Computed values

crystal	space group	method	result
Y6RuZn5 intermetallic	Cmmm	r²SCAN	unscreened plasma frequency 3.03 eV; v_F,rms 3.68 ×10⁵ m/s; λ × ρ_0 21.1 ×10⁻¹⁶ Ω m²; smallest principal plasma frequency 2.73 eV; maximum plasma energy ħω_p 3.43 eV; ρλ product along the best axis 16.4 ×10⁻¹⁶ Ω m²
yttrium tin germanide (YSnGe2)	P4/mmm	r²SCAN	unscreened plasma frequency 7.51 eV; v_F,rms 10.1 ×10⁵ m/s; λ × ρ_0 9.34 ×10⁻¹⁶ Ω m²; smallest principal plasma frequency 7.15 eV; maximum plasma energy ħω_p 7.68 eV; ρλ product along the best axis 8.85 ×10⁻¹⁶ Ω m²
yttrium vanadium boride (YVB4)	P6/mmm	r²SCAN	unscreened plasma frequency 3.99 eV; v_F,rms 5.34 ×10⁵ m/s; λ × ρ_0 17.4 ×10⁻¹⁶ Ω m²; smallest principal plasma frequency 2.89 eV; maximum plasma energy ħω_p 4.44 eV; ρλ product along the best axis 14.0 ×10⁻¹⁶ Ω m²
Co2NiGa8 intermetallic	Cmmm	r²SCAN	unscreened plasma frequency 3.93 eV; v_F,rms 4.35 ×10⁵ m/s; λ × ρ_0 16.1 ×10⁻¹⁶ Ω m²; smallest principal plasma frequency 3.09 eV; maximum plasma energy ħω_p 4.91 eV; ρλ product along the best axis 11.9 ×10⁻¹⁶ Ω m²
PdAg5 intermetallic	Immm	r²SCAN	unscreened plasma frequency 7.53 eV; v_F,rms 12.0 ×10⁵ m/s; λ × ρ_0 10.5 ×10⁻¹⁶ Ω m²; smallest principal plasma frequency 7.26 eV; maximum plasma energy ħω_p 7.92 eV; ρλ product along the best axis 9.55 ×10⁻¹⁶ Ω m²
manganese platinum gold antimonide (Mn2PtAuSb2)	R3m	r²SCAN	unscreened plasma frequency 4.24 eV; v_F,rms 8.50 ×10⁵ m/s; λ × ρ_0 24.6 ×10⁻¹⁶ Ω m²; smallest principal plasma frequency 4.14 eV; maximum plasma energy ħω_p 4.28 eV; ρλ product along the best axis 23.6 ×10⁻¹⁶ Ω m²
Sc4Pd3Ag	P4/mmm	r²SCAN	unscreened plasma frequency 5.91 eV; v_F,rms 6.13 ×10⁵ m/s; λ × ρ_0 8.85 ×10⁻¹⁶ Ω m²; smallest principal plasma frequency 5.84 eV; maximum plasma energy ħω_p 5.94 eV; ρλ product along the best axis 8.78 ×10⁻¹⁶ Ω m²
ZnGa5Al6 intermetallic	C2/m	r²SCAN	unscreened plasma frequency 10.49 eV; v_F,rms 14.1 ×10⁵ m/s; λ × ρ_0 6.67 ×10⁻¹⁶ Ω m²; smallest principal plasma frequency 10.38 eV; maximum plasma energy ħω_p 10.70 eV; ρλ product along the best axis 6.40 ×10⁻¹⁶ Ω m²
Mg2IrAg2 intermetallic	I4/mmm	r²SCAN	unscreened plasma frequency 6.16 eV; v_F,rms 9.32 ×10⁵ m/s; λ × ρ_0 12.5 ×10⁻¹⁶ Ω m²; smallest principal plasma frequency 5.94 eV; maximum plasma energy ħω_p 6.58 eV; ρλ product along the best axis 11.6 ×10⁻¹⁶ Ω m²
La4Ni6Al23 intermetallic	C2/m	r²SCAN	unscreened plasma frequency 2.98 eV; v_F,rms 4.79 ×10⁵ m/s; λ × ρ_0 28.3 ×10⁻¹⁶ Ω m²; smallest principal plasma frequency 2.10 eV; maximum plasma energy ħω_p 4.06 eV; ρλ product along the best axis 16.2 ×10⁻¹⁶ Ω m²
TaNbWMn	P4mm	r²SCAN	unscreened plasma frequency 6.06 eV; v_F,rms 6.11 ×10⁵ m/s; λ × ρ_0 8.90 ×10⁻¹⁶ Ω m²; smallest principal plasma frequency 5.79 eV; maximum plasma energy ħω_p 6.19 eV; ρλ product along the best axis 8.45 ×10⁻¹⁶ Ω m²
Ag15AuIn4 intermetallic	P4/mmm	r²SCAN	unscreened plasma frequency 7.44 eV; v_F,rms 11.8 ×10⁵ m/s; λ × ρ_0 10.9 ×10⁻¹⁶ Ω m²; smallest principal plasma frequency 7.03 eV; maximum plasma energy ħω_p 7.64 eV; ρλ product along the best axis 10.2 ×10⁻¹⁶ Ω m²
HfTa5Nb4 intermetallic	P4/mmm	r²SCAN	unscreened plasma frequency 6.47 eV; v_F,rms 4.76 ×10⁵ m/s; λ × ρ_0 5.92 ×10⁻¹⁶ Ω m²; smallest principal plasma frequency 4.40 eV; maximum plasma energy ħω_p 7.29 eV; ρλ product along the best axis 4.61 ×10⁻¹⁶ Ω m²
HfTiRu2	Fm-3m	r²SCAN	unscreened plasma frequency 3.19 eV; v_F,rms 6.41 ×10⁵ m/s; λ × ρ_0 32.9 ×10⁻¹⁶ Ω m²
scandium gold silicide (Sc3Au4Si4)	Immm	r²SCAN	unscreened plasma frequency 2.71 eV; v_F,rms 4.72 ×10⁵ m/s; λ × ρ_0 35.1 ×10⁻¹⁶ Ω m²; smallest principal plasma frequency 1.92 eV; maximum plasma energy ħω_p 3.62 eV; ρλ product along the best axis 22.1 ×10⁻¹⁶ Ω m²
Pd6Ba2BSb	R-3m	r²SCAN	unscreened plasma frequency 2.48 eV; v_F,rms 3.40 ×10⁵ m/s; λ × ρ_0 29.7 ×10⁻¹⁶ Ω m²; smallest principal plasma frequency 2.41 eV; maximum plasma energy ħω_p 2.62 eV; ρλ product along the best axis 26.9 ×10⁻¹⁶ Ω m²